DFT results

LDA run on Ag3AlGa2S6 (P31c) (remark: doubtful: it includes the strain energy of another functional's geometry) finished: ΔE relative to the P31m ordered structure (67% unlike pairs) = -0.250 meV atom⁻¹